{"compound": "InP/InxGa1−xAs (x = 0.25) heterojunction (substrate: InP(001))", "method": "HSE06 + SOC", "ΔEc (second layer relative to the first layer) [eV]": -0.247, "ΔEv (first layer relative to the second layer) [eV]": -0.528, "theoretical energy gap of the first layer [eV]": 1.384, "theoretical energy gap of the second layer [eV]": 0.609}
{"compound": "Cd(0001) on Al2O3(100) (β-gallia structure)", "method": "r2SCAN+rVV10 with HSE06 band edges", "electron Schottky barrier [eV]": 2.43}
{"compound": "FeAl6 (100) [Cmcm] on YF3 (010) [Pnma]", "method": "r2SCAN+rVV10", "shortest interatomic distance across the interface [Å]": 1.91, "interfacial dipole [eV]": 1.10}
{"compound": "InxGa1−xAs (x = 0.3125)/AlAs1−xPx (x = 0.3125) heterojunction (substrate: GaAs0.75Sb0.25(001))", "method": "HSE06 + SOC", "ΔEc (second layer relative to the first layer) [eV]": 0.351, "ΔEv (first layer relative to the second layer) [eV]": 0.580, "theoretical energy gap of the first layer [eV]": 0.808, "theoretical energy gap of the second layer [eV]": 1.740}
{"compound": "a-Hf0.9Nd0.1O1.95/GaN", "method": "r2SCAN with hybrid band edges", "remark": "a learned potential made the glass; 4f levels left out", "valence band discontinuity (hole barrier) [eV]": 1.132}
{"compound": "ZrSi2 (010) [Cmcm] on Ga2O3 (01-12) [R-3c]", "method": "r2SCAN+rVV10", "shortest interatomic distance across the interface [Å]": 2.07, "interfacial dipole [eV]": 0.07}
{"compound": "GaAs (100) covered by W", "method": "r²SCAN", "γ_int [J/m²]": 2.08}
{"compound": "BN (0001) [P63/mmc] on Ca2Si (100) [Pnma]", "method": "r2SCAN+rVV10", "interface separation energy [J/m²]": 0.29, "shortest interatomic distance across the interface [Å]": 2.97, "interfacial dipole [eV]": -0.73}
{"compound": "Al(111) on NiGe(111) (MnP structure)", "method": "r2SCAN+rVV10", "remark": "this method failed its lab check", "work of interfacial separation per unit area [J/m²]": 2.00, "work of adhesion (capped at twice the metal surface energy) [J/m²]": 2.00}
{"compound": "CdCl2 (0001) [R-3m] with a CoF2 (100) [P42/mnm] overlayer", "method": "r2SCAN+rVV10 with HSE06 band edges", "ΔEv (film relative to the substrate) [eV]": 1.13, "ΔEc (film relative to the substrate) [eV]": 1.23}
{"compound": "Ge (111) covered by Ti2N", "method": "r2SCAN with HSE06 band edges", "remark": "this method failed its lab check", "electron Schottky barrier [eV]": 0.52, "hole Schottky barrier [eV]": 0.14}
{"compound": "β-(AlxGa1−x)2O3 (x = 0.375)/β-AlxIn1−xGaO3 (x = 0.75) heterojunction (substrate: β-Ga2O3(001))", "method": "a dielectric-dependent hybrid + SOC", "ΔEc (second layer relative to the first layer) [eV]": -0.207, "theoretical energy gap of the first layer [eV]": 5.714, "theoretical energy gap of the second layer [eV]": 5.496}
{"compound": "In2S3 (001) [I41/amd] on Ba2ZnBi2 (011) [Ibam]", "method": "r2SCAN+rVV10", "interface separation energy [J/m²]": 0.93, "shortest interatomic distance across the interface [Å]": 2.57, "interfacial dipole [eV]": 1.27}
{"compound": "I-42d ZnCN2(110) on P63mc GaN(10-10)", "method": "r2SCAN+rVV10 with HSE06 band edges", "ΔEv (film relative to the substrate) [eV]": -0.86, "ΔEc (film relative to the substrate) [eV]": 0.86}
{"compound": "BiInO3/BaTiO3 heterojunction (substrate: BaTiO3(001))", "method": "a dielectric-dependent hybrid + SOC", "ΔEv (first layer relative to the second layer) [eV]": 0.666, "theoretical energy gap of the first layer [eV]": 3.570, "theoretical energy gap of the second layer [eV]": 3.187}
{"compound": "Pmn21 Cu2ZnSiS4(010) on P42/ncm AuI(001)", "method": "r2SCAN+rVV10 with HSE06 band edges", "ΔEv (film relative to the substrate) [eV]": -0.56, "ΔEc (film relative to the substrate) [eV]": 0.04}
{"compound": "a-SiO2/largely crystalline HfO2 with a mixed BaO_x–TlO_x layer (50% Ba, 50% Tl)", "method": "r2SCAN with HSE06's opening", "remark": "a learned potential made the glass", "theoretical slab Eg [eV]": 3.924}
{"compound": "InGaP2 (001) covered by Au3In", "method": "r2SCAN with HSE06 band edges", "remark": "this method failed its lab check", "electron Schottky barrier [eV]": 1.03, "hole Schottky barrier [eV]": 0.71}
{"compound": "BaxSr1−xZrO3 (x = 0.5)/PbSnO3 heterojunction (substrate: LaInO3(001))", "method": "a dielectric-dependent hybrid + SOC", "remark": "this method failed a lab check: barrier for electrons", "ΔEc (second layer relative to the first layer) [eV]": -1.685}
{"compound": "O-for-As substitution at the TiN/In0.5Ga0.5As interface, TiN(001) ∥ In0.5Ga0.5As(001)", "system": "1.44·10¹⁴ at./cm²", "method": "HSE", "remark": "an idealized interface; the same calculation in r2SCAN failed its lab check on Si and Ge", "interfacial segregation energy relative to bulk In0.5Ga0.5As [eV]": -1.89}
{"compound": "Lu (10-11) [P63/mmc] contact on CuAlSe2 (101) [I-42d]", "method": "r2SCAN+rVV10 with HSE06 band edges", "remark": "this method failed a lab check: a barrier's change between two metals on one substrate", "electron Schottky barrier [eV]": 0.57, "hole Schottky barrier [eV]": 1.74}
{"compound": "crystalline WZr on amorphous HfO2 with 7 O/nm² between them", "method": "r2SCAN with HSE06 band edges", "remark": "a learned potential made the glass; doubtful", "hole Schottky barrier [eV]": 4.351}
{"compound": "ScB2 (0001) [P6/mmm] on NiMnSb (111) [F-43m]", "method": "r2SCAN+rVV10", "interface separation energy [J/m²]": 3.91, "shortest interatomic distance across the interface [Å]": 2.09, "contact potential difference Φ(film) − Φ(substrate) [eV]": 1.86}
{"compound": "Pt2B (0001) [P63/mmc] on Cu2CdSnTe4 (101) [I-42m]", "method": "r2SCAN+rVV10", "shortest interatomic distance across the interface [Å]": 2.62, "interfacial dipole [eV]": 0.79}